crystal  functional  remark  result
silver diffusion in the Ir lattice  PBEsol  the same calculation in r2SCAN missed its lab check  activation energy including any defect formation 4.41 eV
Zn diffusion along the (20-21)[1-210] symmetric tilt grain boundary in hcp Ru  RPBE  the same calculation in r2SCAN missed its lab check  activation energy including any defect formation (along [1-210]) 2.90 eV; activation energy including any defect formation (along [10-1-4]) 4.24 eV; activation energy in the easiest direction minus the bulk's -1.50 eV; activation energy in the easiest direction minus the bulk's, plus the segregation energy -2.23 eV
tungsten diffusion in the Rh lattice  r2SCAN  this method missed its lab check  activation energy including any defect formation 4.17 eV
Al diffusion in bulk bcc Mo  r2SCAN  this method missed its lab check  activation energy including any defect formation 4.45 eV